Relaxed structures from a DFT study of randomly placed Pd atoms on Ru sites in RuAl (Pm-3m); 11.8 per 100 lattice sites, or 24% of the Ru sites

They can include metastable forms, forms that only their symmetry keeps from distorting, and reference structures, such as a clean host or a free molecule. Many lattices were held, and may come from another functional. Learned potentials proposed many of the starting structures, and made any amorphous part.

A periodic cell (106 Al, 25 Pd and 81 Ru atoms), relaxed in PBEsol with the lattice free:
212
Lattice="0.0012 -11.9518 5.9711 2.9881 -5.9684 -11.9265 14.9465 2.985 2.9826" pbc="T T T"
Ru 2.999 -5.938 -11.866
Al 4.535 -7.425 -10.462
Al 10.486 -4.491 -10.416
Pd 3 -8.96 -8.958
Ru 5.966 -8.962 -8.952
Ru 8.976 -5.971 -8.986
Ru 2.937 -5.969 -8.896
Ru 5.942 -5.978 -8.887
Ru 11.946 -5.966 -8.947
Al 4.515 -13.465 -7.483
Al 4.529 -10.487 -7.506
Al 7.486 -10.462 -7.486
Al 10.437 -10.393 -7.468
Al 4.485 -7.472 -7.508
Al 7.546 -7.476 -7.543
Al 10.431 -7.471 -7.475
Al 13.39 -7.408 -7.467
Al 4.481 -4.483 -7.498
Al 7.511 -4.513 -7.546
Al 10.466 -4.514 -7.478
Al 13.405 -4.509 -7.468
Al 16.424 -4.48 -7.508
Ru 8.998 -11.986 -5.969
Pd 11.96 -11.953 -5.953
Pd 3.016 -11.909 -5.96
Ru 5.984 -11.904 -5.967
Ru 8.93 -8.965 -5.987
Ru 11.976 -8.978 -5.988
Pd 14.942 -8.979 -5.991
Ru 3.017 -8.947 -5.987
Pd 5.973 -8.932 -5.98
Ru 17.907 -8.931 -5.966
Ru 11.921 -5.99 -5.962
Ru 8.92 -5.949 -5.961
Ru 3.039 -3.048 -5.955
Pd 8.957 -3.001 -5.969
Ru 2.977 -14.877 -5.906
Ru 5.973 -14.922 -5.937
Pd 2.984 -5.993 -5.925
Pd 5.974 -5.985 -5.939
Ru 14.956 -5.99 -5.946
Pd 6.013 -3.011 -5.941
Ru 11.938 -2.998 -5.925
Pd 14.925 -3.007 -5.921
Al 4.528 -16.442 -4.47
Al 4.568 -13.414 -4.456
Al 7.416 -13.431 -4.462
Al 7.497 -10.454 -4.474
Al 10.456 -10.379 -4.486
Al 16.505 -10.446 -4.465
Al 10.449 -7.479 -4.476
Al 13.372 -7.466 -4.482
Al 16.455 -7.468 -4.487
Al 13.344 -4.53 -4.494
Al 16.466 -4.531 -4.502
Al 1.432 -4.409 -4.466
Al 13.374 -1.429 -4.468
Al 16.439 -1.435 -4.478
Al 7.44 -16.451 -4.429
Al 10.487 -13.474 -4.432
Al 13.414 -13.525 -4.421
Al 4.508 -10.449 -4.393
Al 13.391 -10.382 -4.416
Al 4.492 -7.531 -4.398
Al 7.541 -7.48 -4.403
Al 7.504 -4.515 -4.361
Al 10.488 -4.524 -4.42
Al 4.52 -4.45 -4.422
Al 10.51 -1.454 -4.433
Pd 2.996 -14.919 -2.971
Ru 8.954 -14.902 -2.969
Ru 3.007 -11.976 -3.001
Ru 6.014 -11.923 -2.962
Pd 9.002 -11.946 -2.991
Ru 11.959 -11.928 -3.01
Pd 14.935 -11.929 -3.006
Ru 2.993 -8.96 -2.968
Ru 6.008 -8.96 -2.984
Ru 8.978 -8.99 -2.953
Ru 11.956 -8.945 -2.967
Ru 14.98 -8.944 -3.023
Pd 2.958 -5.959 -2.999
Ru 5.936 -5.97 -2.995
Ru 8.985 -6.003 -2.966
Pd 14.958 -5.987 -3.001
Pd 2.988 -2.988 -2.97
Ru 8.979 -2.986 -3.01
Pd 14.954 -3.035 -3.001
Ru 5.958 -2.931 -2.976
Ru 5.964 -14.928 -2.917
Ru 11.927 -14.935 -2.945
Ru 14.932 -14.902 -2.926
Ru 11.976 -5.987 -2.939
Ru 11.997 -2.984 -2.926
Al 16.461 -13.454 -1.502
Al 4.506 -13.377 -1.479
Al 7.462 -13.409 -1.508
Al 10.52 -13.44 -1.474
Al 13.369 -13.445 -1.474
Al 1.494 -10.48 -1.509
Al 4.497 -10.463 -1.477
Al 10.509 -10.428 -1.458
Al 13.415 -10.414 -1.457
Al 16.404 -10.415 -1.465
Al 1.435 -7.513 -1.471
Al 4.532 -7.512 -1.45
Al 7.466 -7.472 -1.475
Al 10.47 -7.465 -1.469
Al 4.526 -4.509 -1.459
Al 7.51 -4.509 -1.516
Al 10.435 -4.51 -1.505
Al 7.557 -1.476 -1.493
Al 10.419 -1.474 -1.547
Al 4.472 -1.443 -1.456
Al 13.482 -1.434 -1.498
Al 7.456 -10.434 -1.446
Al 13.415 -7.499 -1.44
Al 16.452 -7.475 -1.423
Al 16.435 -4.561 -1.429
Al 1.429 -4.474 -1.44
Al 13.418 -4.522 -1.439
Al 1.461 -1.438 -1.443
Ru 2.984 -5.999 -0.064
Ru 2.99 -11.978 -0.004
Ru 6.005 -11.967 0.044
Ru 8.981 -11.983 -0.025
Ru 14.961 -11.996 -0.037
Ru 11.96 -11.933 0
Ru 2.964 -8.98 -0.027
Ru 5.979 -8.975 0.033
Ru 8.992 -8.968 -0.005
Ru 14.942 -8.978 -0.01
Ru 11.942 -8.942 0.045
Ru 5.983 -5.959 0.035
Ru 8.958 -5.993 0.007
Ru 14.933 -5.996 -0.025
Ru 11.94 -5.946 0.043
Ru 3.016 -2.984 -0.044
Pd 6.007 -2.968 -0.019
Ru 9.007 -2.981 -0.014
Ru 14.94 -2.987 -0.045
Pd 11.962 -2.945 0.043
Ru 3.01 0.02 -0.006
Ru 6.004 0.021 -0.038
Ru 9.005 0.032 -0.015
Pd 11.967 0.016 0.027
Ru 14.957 0.027 0.01
Al 1.54 -4.522 1.433
Al 1.462 -13.42 1.451
Al 4.459 -13.41 1.473
Al 7.522 -13.411 1.528
Al 1.491 -10.473 1.499
Al 10.472 -10.461 1.498
Al 13.454 -10.464 1.488
Al 4.441 -10.443 1.461
Al 7.507 -10.435 1.461
Al 16.414 -10.438 1.506
Al 1.49 -7.489 1.485
Al 4.435 -7.513 1.456
Al 7.492 -7.512 1.463
Al 10.452 -7.455 1.521
Al 13.443 -7.46 1.501
Al 4.416 -4.497 1.465
Al 7.543 -4.484 1.477
Al 10.39 -4.544 1.511
Al 13.508 -4.547 1.502
Al 4.458 -1.453 1.502
Al 7.513 -1.458 1.487
Al 10.38 -1.453 1.514
Al 13.552 -1.441 1.521
Al 10.433 1.537 1.539
Al 13.487 1.546 1.547
Ru 5.974 -3.027 2.901
Ru 2.987 -11.978 2.982
Ru 14.96 -11.976 2.959
Pd 5.978 -11.935 2.992
Ru 8.972 -11.928 2.964
Ru 11.965 -11.923 3.044
Ru 2.98 -8.988 2.976
Ru 5.957 -8.982 3.003
Ru 8.949 -8.965 2.969
Ru 11.969 -8.959 2.986
Ru 14.943 -8.954 2.964
Ru 2.988 -5.992 2.957
Pd 5.973 -6.005 2.971
Ru 8.921 -5.998 3.024
Ru 14.951 -6.023 2.995
Ru 11.942 -5.939 3.04
Ru 8.971 -2.986 2.969
Pd 11.956 -2.984 2.963
Ru 14.919 -3.003 2.98
Ru 11.957 -0.02 2.962
Ru 14.983 0.024 3.021
Al 7.477 -7.519 4.447
Al 10.461 -7.533 4.429
Al 10.394 -4.482 4.414
Al 13.472 -1.466 4.424
Al 1.485 -10.45 4.495
Al 4.418 -10.451 4.48
Al 7.528 -10.453 4.472
Al 10.444 -10.405 4.457
Al 13.491 -10.416 4.464
Al 4.413 -7.474 4.469
Al 13.473 -7.51 4.471
Al 13.534 -4.522 4.453
Pd 5.965 -8.968 5.977
Ru 14.961 -8.964 5.972
Ru 8.95 -8.94 5.97
Ru 11.952 -8.946 5.996
Pd 11.916 -5.961 6
Ru 14.91 -5.978 5.99
Al 13.515 -7.527 7.486

A periodic cell (106 Al, 25 Pd and 81 Ru atoms), relaxed in PBEsol with the lattice free:
212
Lattice="-2.9891 5.9705 -11.9468 2.9871 -11.9406 -5.9728 -14.9424 -2.9862 -0.0014" pbc="T T T"
Al -13.475 -7.485 -16.512
Al -10.392 -7.465 -16.501
Al -4.468 -7.494 -16.471
Al -7.503 -4.435 -16.461
Al -7.548 -7.514 -16.437
Al -1.539 -4.504 -16.448
Al -4.444 -4.411 -16.42
Pd -6.001 -5.966 -14.958
Pd -11.949 -8.952 -14.943
Ru -9.023 -8.956 -14.937
Pd -14.917 -5.974 -14.914
Pd -11.951 -5.988 -14.921
Ru -3.044 -6.01 -14.937
Ru -8.977 -5.933 -14.941
Ru 0.014 -5.926 -14.934
Ru -14.897 -3.053 -14.916
Pd -11.91 -3.004 -14.914
Pd -8.994 -2.99 -14.903
Ru -6.007 -3.016 -14.919
Ru -2.964 -3.018 -14.895
Al -16.48 -1.453 -13.492
Al -1.577 -1.476 -13.456
Al -13.456 -1.423 -13.452
Al -13.48 -10.474 -13.404
Al -10.422 -10.51 -13.401
Al -13.437 -7.537 -13.388
Al -10.402 -7.471 -13.38
Al -7.513 -7.51 -13.432
Al -4.5 -7.49 -13.393
Al -1.469 -7.421 -13.415
Al -1.573 -4.564 -13.436
Al -13.407 -4.46 -13.398
Al -7.473 -4.482 -13.371
Al -4.463 -4.462 -13.395
Al -7.432 -1.459 -13.399
Al -4.481 -1.505 -13.426
Al -10.443 -1.426 -13.376
Al -7.457 1.435 -13.387
Al -4.46 1.451 -13.423
Al -10.432 -4.518 -13.325
Ru -11.928 -8.988 -11.968
Ru -5.986 -9.006 -11.951
Ru -2.969 -8.993 -11.985
Ru -12.003 -5.99 -11.958
Ru -5.995 -6.004 -11.969
Pd -14.944 -2.984 -11.963
Ru -11.969 -2.964 -11.952
Ru -8.966 -2.966 -11.953
Ru -14.975 -0.006 -11.961
Ru -11.955 2.958 -11.97
Ru -8.957 3.008 -11.974
Ru -5.966 2.985 -11.971
Ru -3.012 2.995 -11.975
Ru -8.963 -8.981 -11.943
Ru -0.006 -8.961 -11.938
Pd -14.964 -5.968 -11.941
Ru -8.946 -5.995 -11.933
Ru -3.023 -6.019 -11.94
Ru -0.006 -5.94 -11.943
Ru -5.966 -2.991 -11.936
Ru -2.943 -2.994 -11.894
Ru -11.962 -0.01 -11.948
Ru -8.949 0.017 -11.928
Ru -5.957 0.013 -11.93
Ru -2.96 0.012 -11.946
Ru -14.943 2.953 -11.914
Al -10.412 -10.456 -10.467
Al -13.469 -10.417 -10.489
Al -7.469 -7.489 -10.452
Al -4.498 -7.496 -10.453
Al -1.501 -7.472 -10.455
Al -1.552 -4.59 -10.474
Al -13.391 -4.477 -10.475
Al -10.434 -4.516 -10.49
Al -7.46 -4.474 -10.457
Al -4.517 -4.529 -10.489
Al -4.497 -1.453 -10.477
Al -13.467 -1.41 -10.456
Al -10.421 -1.442 -10.474
Al -16.494 1.477 -10.495
Al -13.421 1.45 -10.484
Al -7.481 1.485 -10.473
Al -4.45 1.481 -10.478
Al -4.463 4.53 -10.496
Al -7.529 -10.421 -10.443
Al -4.442 -10.364 -10.424
Al -13.374 -7.547 -10.449
Al -10.463 -7.484 -10.448
Al -7.45 -1.475 -10.445
Al -1.553 -1.422 -10.448
Al -10.464 1.502 -10.449
Al -1.543 1.552 -10.423
Pd -5.967 -11.945 -8.968
Ru -5.994 -9 -8.969
Ru 0.045 -8.951 -8.979
Ru -2.971 -8.949 -8.962
Ru -8.963 -5.975 -8.957
Ru -5.987 -5.978 -8.977
Ru -0.012 -5.945 -8.977
Ru -14.914 -3 -9.028
Pd -11.951 -2.973 -8.974
Ru -8.979 -2.979 -9
Ru -5.931 -2.971 -8.978
Pd -0.035 -2.974 -8.996
Ru -14.968 0.039 -8.966
Ru -11.947 -0.024 -8.953
Ru -2.991 0.002 -8.957
Ru -8.959 3.036 -8.988
Pd -5.964 2.996 -8.977
Ru -3.021 3.027 -8.965
Ru -8.937 -11.96 -8.948
Pd -11.95 -11.928 -8.934
Ru -11.941 -9.01 -8.928
Ru -8.964 -8.965 -8.946
Ru -12.001 -5.95 -8.92
Ru -3.017 -5.971 -8.93
Pd -2.963 -2.998 -8.944
Ru -8.948 0.029 -8.938
Ru -5.965 0.034 -8.924
Al -10.441 -7.487 -7.557
Al -4.471 -10.363 -7.467
Al -1.47 -10.399 -7.496
Al -13.457 -7.527 -7.535
Al -7.449 -7.486 -7.508
Al -4.524 -7.501 -7.503
Al -1.457 -7.492 -7.502
Al 1.427 -7.446 -7.466
Al -10.394 -4.472 -7.547
Al -4.545 -4.483 -7.471
Al -1.498 -4.543 -7.48
Al -13.493 -4.441 -7.519
Al -7.438 -4.434 -7.516
Al -7.463 -1.555 -7.535
Al -10.406 -1.473 -7.513
Al -4.475 -1.493 -7.463
Al -13.513 -1.423 -7.479
Al -10.49 1.525 -7.515
Al -7.5 1.537 -7.509
Al -4.419 1.501 -7.474
Al -1.49 1.511 -7.474
Al -10.423 -13.45 -7.435
Al -10.383 -10.458 -7.45
Al 1.446 -10.462 -7.435
Al -7.512 -10.415 -7.423
Al -1.517 -1.391 -7.448
Ru -11.964 -14.892 -5.987
Ru -11.967 -11.899 -5.981
Ru -5.937 -11.926 -6.019
Pd -3.002 -11.92 -5.976
Ru -0.049 -11.931 -5.963
Pd -11.963 -8.924 -5.955
Ru -5.995 -8.928 -5.958
Ru -2.986 -8.937 -5.964
Ru 0.007 -8.93 -5.97
Pd -11.981 -5.958 -5.997
Pd -8.991 -5.963 -5.984
Ru -5.984 -5.965 -5.993
Pd -2.982 -5.992 -5.98
Ru 0.004 -5.92 -5.968
Ru -14.891 -3.011 -5.994
Pd -11.943 -3.024 -6.004
Ru -8.998 -2.99 -5.982
Ru -5.958 -2.958 -5.954
Ru -2.94 -3.024 -5.974
Pd 0.006 -2.985 -5.988
Ru -11.897 -0.062 -5.966
Pd -6.009 0.006 -5.965
Ru -3.008 0.001 -5.98
Ru -8.961 -11.941 -5.926
Ru -9.003 -8.882 -5.911
Ru -14.935 -0.011 -5.932
Pd -8.942 -0.011 -5.948
Al -7.435 -10.471 -4.57
Al -10.451 -10.456 -4.526
Al -4.489 -7.464 -4.471
Al 1.429 -7.465 -4.462
Al -7.422 -7.418 -4.497
Al -7.456 -4.476 -4.493
Al -4.51 -4.52 -4.513
Al -7.473 -1.563 -4.484
Al -13.439 -1.489 -4.462
Al -4.454 -1.467 -4.508
Al -1.504 -1.403 -4.484
Al -1.515 1.458 -4.512
Al -13.482 -7.494 -4.383
Al -1.468 -7.504 -4.428
Al -10.475 -7.45 -4.408
Al -10.429 -4.456 -4.393
Al -1.478 -4.526 -4.443
Al -13.488 -4.435 -4.387
Al -10.466 -1.542 -4.43
Al -4.462 1.515 -4.441
Ru -11.977 -5.983 -3.037
Ru -8.942 -5.988 -3.017
Ru -5.97 -5.967 -2.979
Ru -2.994 -5.964 -3.002
Ru -0.006 -5.98 -2.979
Ru -11.952 -2.988 -2.986
Ru -8.932 -2.985 -2.979
Pd -5.942 -2.99 -2.972
Pd -2.996 -2.999 -2.999
Ru -0.065 -2.954 -3.015
Ru -14.957 -2.935 -2.983
Ru -6.025 -0.04 -2.988
Ru -3.02 -0.013 -2.984
Al -13.469 -4.465 -1.506
Al -10.471 -4.499 -1.503
Al -7.484 -4.52 -1.462
Al -10.486 -1.532 -1.455
Al -7.495 -1.53 -1.463
Al -4.455 -1.464 -1.47
Al -1.488 -1.432 -1.47

A periodic cell (106 Al, 25 Pd and 81 Ru atoms), relaxed in PBEsol with the lattice free:
212
Lattice="0.002 -5.9715 11.9348 -8.9709 8.9582 5.9665 -11.9592 -8.9552 -2.9847" pbc="T T T"
Al -10.401 -7.528 -1.486
Al -13.45 -7.528 -1.435
Ru -11.957 -8.946 0.03
Pd -11.945 -5.96 0.002
Ru -14.907 -5.941 -0.05
Ru -8.996 -5.943 0.032
Ru -8.966 -2.933 0.011
Ru -5.983 -2.929 -0.002
Al -13.52 -7.471 1.418
Al -10.405 -7.517 1.423
Al -4.535 -4.462 1.52
Al -16.395 -4.443 1.461
Al -13.521 -4.409 1.492
Al -10.435 -4.389 1.482
Al -7.449 -4.444 1.456
Al -13.427 -1.527 1.472
Al -10.508 -1.532 1.544
Al -1.459 -1.533 1.527
Al -4.501 -1.564 1.564
Al -7.476 -1.546 1.562
Al -4.516 1.524 1.594
Ru -8.979 0.026 2.918
Ru -11.958 -11.939 3.003
Pd -11.978 -8.928 2.973
Ru -8.99 -8.919 2.989
Ru -14.95 -6.014 2.968
Pd -11.959 -6.003 2.956
Pd -8.986 -5.973 2.98
Ru -6.008 -5.973 2.99
Ru -17.906 -2.999 2.99
Ru -14.961 -2.959 2.994
Ru -11.971 -3.036 3.035
Ru -8.977 -3.015 3.008
Ru -6.004 -3.016 3.011
Ru -2.987 -3.023 2.97
Ru -17.92 -0.023 2.985
Pd -14.966 0.001 2.956
Ru -11.993 0.015 3.005
Ru -5.99 -0.007 2.993
Ru -3.002 -0.03 2.965
Pd -9.012 3.009 2.981
Ru -6.014 3.018 3.031
Al -4.486 -1.558 4.409
Al -1.493 -1.551 4.422
Al -10.435 -1.457 4.448
Al -7.514 -1.52 4.449
Al -7.507 1.466 4.435
Al -4.451 1.527 4.371
Al -13.445 -10.514 4.54
Al -10.433 -10.484 4.5
Al -7.44 -7.476 4.512
Al -16.4 -4.462 4.509
Al -13.538 -4.477 4.483
Al -10.43 -4.454 4.515
Al -7.448 -4.455 4.534
Al -4.48 -4.488 4.488
Al -19.435 -1.487 4.479
Al -16.454 -1.518 4.503
Al -13.458 -1.496 4.477
Al -10.433 1.402 4.504
Al -16.475 1.534 4.502
Al -13.49 1.471 4.5
Al -13.527 4.537 4.47
Al -10.427 4.58 4.509
Al -7.495 4.553 4.49
Al -10.431 -7.475 4.557
Al -13.498 -7.433 4.559
Ru -14.962 -8.966 5.932
Ru -11.949 -8.963 5.909
Ru -11.966 -5.934 5.92
Ru -14.948 -0.006 5.939
Pd -5.934 0.02 5.944
Ru -14.936 3.009 5.946
Pd -11.945 2.997 5.946
Ru -8.961 2.998 5.944
Ru -11.93 -11.984 6.013
Ru -8.954 -8.968 5.954
Ru -14.958 -5.954 6.018
Ru -8.958 -5.962 5.96
Ru -5.961 -5.965 6.008
Ru -17.93 -2.983 5.952
Ru -14.935 -2.975 5.993
Pd -11.955 -2.964 5.987
Ru -8.997 -2.975 6.004
Ru -5.978 -2.947 5.98
Ru -2.997 -2.921 5.975
Ru -17.913 -0.014 5.969
Ru -11.977 0.008 5.994
Ru -8.924 0.002 5.96
Pd -3 0.004 5.958
Pd -5.977 2.967 5.961
Ru -11.981 5.97 5.979
Ru -8.963 6.005 5.978
Al -13.45 -10.394 7.395
Al -10.432 -10.416 7.432
Al -16.484 -7.49 7.403
Al -13.421 -7.501 7.414
Al -10.464 -7.456 7.442
Al -7.505 -7.481 7.421
Al -4.444 -7.493 7.425
Al -7.477 -4.468 7.407
Al -16.477 -4.45 7.443
Al -4.444 -4.442 7.435
Al -19.397 -1.516 7.441
Al -10.43 -1.44 7.429
Al -16.409 1.474 7.42
Al -10.42 1.467 7.417
Al -7.479 4.541 7.447
Al -13.445 -4.472 7.474
Al -10.46 -4.542 7.466
Al -1.552 -4.416 7.469
Al -4.486 -1.559 7.526
Al -16.43 -1.488 7.473
Al -13.527 -1.489 7.476
Al -7.488 -1.496 7.459
Al -13.534 1.502 7.455
Al -7.514 1.473 7.478
Al -4.463 1.538 7.544
Al -10.446 4.537 7.454
Ru -11.961 -8.996 8.925
Ru -14.958 -8.949 8.919
Ru -8.975 -8.934 8.935
Ru -5.987 -8.942 8.915
Ru -17.951 -5.976 8.928
Ru -11.97 -5.982 8.923
Ru -11.924 -2.944 8.923
Pd -11.971 0.006 8.932
Ru -6.002 -0.016 8.883
Ru -11.934 2.952 8.907
Ru -6.031 3.001 8.918
Pd -11.972 -11.945 8.977
Ru -8.984 -11.936 8.972
Pd -14.957 -5.991 8.959
Pd -5.979 -5.981 8.968
Ru -2.997 -5.994 8.986
Ru -8.928 -5.932 8.991
Ru -17.913 -2.956 8.955
Ru -14.938 -3.032 8.989
Pd -8.987 -2.976 8.975
Ru -6.023 -3.019 8.951
Ru -2.988 -2.993 9.011
Ru -14.954 -0.001 8.962
Ru -8.999 0.001 8.97
Pd -8.982 2.993 8.965
Ru -8.947 5.945 8.984
Al -10.397 -10.38 10.44
Al -7.472 -10.432 10.435
Al -4.454 -7.561 10.394
Al -13.419 -7.494 10.447
Al -10.498 -7.491 10.396
Al -7.494 -7.539 10.407
Al -16.505 -4.489 10.439
Al -13.376 -4.489 10.439
Al -10.532 -4.484 10.445
Al -1.5 -4.493 10.393
Al -19.367 -4.412 10.438
Al -4.489 -4.434 10.392
Al -16.456 -1.466 10.415
Al -13.463 -1.509 10.429
Al -4.523 -1.474 10.399
Al -7.417 1.44 10.425
Al -13.476 -10.344 10.454
Al -16.477 -7.485 10.457
Al -7.469 -4.422 10.469
Al -10.462 -1.492 10.508
Al -7.443 -1.473 10.48
Al -13.487 1.542 10.461
Al -10.496 1.483 10.465
Al -10.522 4.534 10.46
Al -7.415 4.54 10.465
Ru -11.944 -8.991 11.938
Ru -14.953 -8.915 11.916
Ru -17.964 -5.977 11.918
Ru -11.948 -6.007 11.929
Pd -8.943 -5.973 11.926
Pd -5.947 -5.983 11.924
Pd -3.018 -5.973 11.936
Ru -14.957 -5.943 11.915
Ru -0.028 -5.926 11.911
Pd -14.949 -3.003 11.943
Ru -14.949 -0.014 11.926
Ru -11.992 -0.004 11.886
Ru -8.962 0.043 11.917
Ru -5.943 -0.007 11.915
Ru -11.92 3.001 11.937
Pd -8.954 3.007 11.945
Ru -17.909 -2.967 11.954
Ru -11.968 -2.976 11.963
Ru -8.97 -3.016 11.963
Ru -5.935 -3.028 11.952
Pd -2.962 -2.993 11.954
Al -16.471 -7.483 13.384
Al -19.359 -4.489 13.441
Al -16.507 -4.489 13.431
Al -13.418 -4.528 13.388
Al -10.509 -4.516 13.397
Al -7.446 -1.462 13.376
Al -13.458 -1.446 13.417
Al -10.457 -1.421 13.354
Al -10.528 1.438 13.412
Al -7.411 1.44 13.402
Al -7.431 -4.446 13.46
Al -16.468 -1.47 13.462
Al -4.509 -1.453 13.457
Ru -14.918 -3.016 14.879
Pd -11.945 -2.987 14.946
Ru -11.951 -0.054 14.911
Ru -8.959 0.016 14.886
Ru -5.998 -0.013 14.931
Pd -8.968 2.971 14.894
Al -10.465 1.429 16.404
Al -7.447 1.467 16.443
